Computed values

amorphous SiO2 with 1.4 free OH per nm², reaction Si(tfac)* + Htfac(g) → Si(tfac)2* + H* (on O) (tfac = trifluoroacetylacetonate) at a top Si atom (originally bonded to 4 O), 1.45 nm² surface cell by RPBE//r2SCAN+rVV10 (remark: not checked against measurements; a state may be metastable; another Si also takes a fifth neighbour, which the equation doesn't show; one patch of a glass that a learned potential made; the site is in a strained three-membered ring; the surface is metastable, as it has a lower form) -> ΔE_uptake of the ligand 0.49 eV